Simulation summary

According to r2SCAN+U shifted to the HSE06 gap, CaGe$_2$VO$_6$ (C2/c, monoclinic) has a n$_∞$ of 1.89, an electronic dielectric constant of 3.57, a n at 589 nm of 1.96, a long-wavelength refractive-index anisotropy of 0.067, a Δn at 589 nm of 0.116 and a direct absorption onset at α = 1 μm⁻¹ of 1.92 eV. At the DFT (r2SCAN) level, EuGe2-type calcium disilicide shows a C11 of 149 GPa, a C12 of 57.7 GPa, a C13 of 33.6 GPa, a C33 of 77.8 GPa, a C44 of 44.1 GPa and a C14 of -21.4 GPa. At the r2SCAN+U+rVV10 shifted to the HSE06 gap level, FeCrO$_2$Cl$_2$ (Pmm2, orthorhombic) shows a n$_∞$ of 2.07, an electronic dielectric constant of 4.30, a n at 589 nm of 2.16, a long-wavelength refractive-index anisotropy of 0.102, a Δn at 589 nm of 0.118 and a direct absorption onset at α = 1 μm⁻¹ of 3.29 eV. At the DFT (r2SCAN) level, Ca$_2$Ni$_3$CuSb$_4$ (P$\bar{4}$m2, tetragonal) shows a wavelength of the reflectance dip of 550 nm and a minimum reflectance of the dip of 29 %. At the DFT (r2SCAN) level, NaTcF5 (C2/c) shows a technetium 4d occupation number per atom of 4.5, an occupied Tc 4d band center relative to the valence band maximum of -3.59 eV, a fluorine 2p occupation number per atom of 5.6 and an occupied F 2p band center relative to the valence band maximum of -4.35 eV. According to r2SCAN+rVV10, Ba$_2$Se$_3$ (I4$_1$md, tetragonal) has an energy spacing of the two uppermost valence bands of 0.27 eV. At the r2SCAN + SOC level, RbNpO$_4$ (P2$_1$/c, monoclinic) shows a spin splitting of the valence band of 0.00 meV, a linear-in-k valence-band spin-splitting parameter of 0.00 eV Å, a magnitude of the conduction-band spin splitting of 0.00 meV and a spin-splitting parameter α of the conduction band of 0.00 eV Å. At the DFT (r2SCAN) level, HfNiCuSi2 (I-4m2) shows a C11 of 264 GPa, a C12 of 118 GPa, a C13 of 136 GPa, a C33 of 290 GPa, a C44 of 104 GPa and a C66 of 103 GPa.